Calculated properties

Task: estimate the harmonic transition-state theory on RPBE//rev-vdW-DF2 result for RhO(acac)(a) → RhO(a) + acac(a) on rhodium(211) (acac: acetylacetonate).
Answer: log₁₀ of the forward rate constant kf (s⁻¹) at 200 °C 8.6, log₁₀ of the forward rate constant kf (s⁻¹) at 300 °C 9.1, log₁₀ of the forward rate constant kf (s⁻¹) at 400 °C 9.6 and log10 kb (s⁻¹ per site, unit coverages) at 300 °C 6.5

Q: What does rev-vdW-DF2 give for the reaction Ta((CH3)3CN)(N(CH3)2)3* → Ta(CH3C(CH2)(CH3)N)(N(CH3)2)3* + H* on Al-terminated Al3Ta(110) (remark: this method missed its lab check)?
A: The intrinsic activation energy of the surface step, from the adsorbed reactant is 1.38 eV and the Ea,app (from the gas-phase reactant) is -1.20 eV.

Q: What does optB88-vdW//rev-vdW-DF2 give for the reaction CH2CH(CH2)O* → CH2CH(CH)O* + H* on Mo(321) (remark: the same calculation in rev-vdW-DF2 missed its lab check)?
A: The intrinsic activation energy of the surface step, from the adsorbed reactant is 0.95 eV.

Q: What does transition-state theory on optB88-vdW//r2SCAN+rVV10 give for the reaction HfCp(NMe2)3 → C11H22HfN3* + H* (by C-H scission; HfCp(NMe2)3 = (cyclopentadienyl)tris(dimethylamido)hafnium) at a full inhibitor layer of benzenethiol (bound by PhSH → C6H5S* + ½ H2; 5.4 per nm²) on Cu (111), bare (surface cell area 1.48 nm², p = 10 Pa) (remark: not checked against measurements; a surface atom is drawn up, over an unknown barrier; from a constrained structure, not a true saddle; its electronic state is in doubt; the final products' energy is unknown; with estimated vibrations)?
A: The log10(net TOF / s⁻¹) at 150 °C, without competing reactions is -31.9, the log10(net TOF / s⁻¹) at 250 °C, without competing reactions is -26.3 and the log10(net TOF / s⁻¹) at 350 °C, without competing reactions is -22.5.